DFT results

PBE0 predicts that HfGeSi2O8 (space group I-4m2) ((001)-plane biaxial strain: -3%, cell clamped out of plane) has a computed bandgap of 4.8 eV.
HSE06@PBE predicts that CdAl2S4 (space group I-4) has a computed bandgap of 4.1 eV. Experiment gives CdAl2S4 (I-4) a band gap of 4.2 eV (tetragonal, approximate).
hybrid DFT (HSE06) gives Cs2AuInBr6 (space group I4/mmm) (fixed Cs2AgInBr6 cell) a computed bandgap of 0.9 eV.
DFT (PBEsol) predicts that wurtzite AlSb (space group P63mc) (+2.25% shear strain between [11-20] and [0001]) has an average nearest-neighbor distance of 2.658 Å, a shortest bond length from Sb to its first coordination sphere of 2.658 Å and a largest Sb–ligand distance in the first coordination shell of 2.673 Å.
DFT (PBE) gives CdZnSSe (space group Pmm2) (+1.6% biaxial strain in the (001) plane) a hole effective mass mh* harmonically averaged over directions of 0.243 m_e, an energy difference ΔE with respect to the unstrained lattice of 2.069 meV atom⁻¹ and an average in-plane stress (tensile positive) of 0.908 GPa.
PET-OMAD-S (machine-learned potential) gives Cu7Zn (space group P2/m) a heat of formation of 0.0 eV atom⁻¹.
DFT (PBE) gives rocksalt InN (remark: doubtful) an average nearest-neighbor distance of 2.348 Å and a ⟨dNN⟩ (In site, 6-fold coordination) of 2.348 Å.
DFT (PBE) gives double perovskite Ba2ZnOsO6 a net magnetization of 0.2 Bohr magnetons per atom.